[PBEsol] GaIn5P4Sb2 [C222], [010] axis strained uniaxially by -0.5%: lowest optical phonon at the zone centre (negative if imaginary) = 42.31 cm⁻¹